Calculated properties

Formula & System & Functional & Remark & Result \\
\hline
reaction Ru(Me-amd)2(CO)2* → Ru(Me-amd)(CO)2* + Me-amd* on Ru(10-15) precovered with 17.7 Si per nm² & 1.69 nm² cell, Me-amd: N,N'-dimethylacetamidinate & RPBE//rev-vdW-DF2 & the surface itself rearranges; the layer is metastable; DFT didn't follow the whole path & activation barrier from the adsorbed reactant 0.48 eV; energy of the transition state relative to the gas-phase reactant 0.35 eV \\
the reaction NH3* → NH2* + H* on Ir(211) precovered with 1.6 (Cp) per nm² & 1.82 nm² cell & rev-vdW-DF2 & this method missed its lab check on clean surfaces' barriers & activation barrier from the adsorbed reactant 0.98 eV; reverse activation barrier from the separately adsorbed products 1.66 eV \\
reaction Rh(acac)(cod)* → Rh(acac)* + cod* on Rh(111) precovered with 0.6 acac per nm² & 1.57 nm² cell, acac: acetylacetonate, cod: 1,5-cyclooctadiene & rev-vdW-DF2 & this method missed its lab check on clean surfaces' barriers; DFT didn't follow the whole path & activation barrier from the adsorbed reactant 1.85 eV; energy of the transition state relative to the gas-phase reactant -0.80 eV \\
reaction Mo(CH2CHCH2)Cp(CO)2* → Mo(CH2CHCH)Cp(CO)2* + H* on Mo(110) precovered with 11.4 O per nm² & slab area 1.75 × 10⁻¹⁴ cm² per cell & RPBE//rev-vdW-DF2 & the layer rearranges into a higher form than its reference, and a lower one may exist; the layer has a lower arrangement that the search missed; the reactant is unbound in this method, so this means little & activation barrier from the adsorbed reactant 0.33 eV \\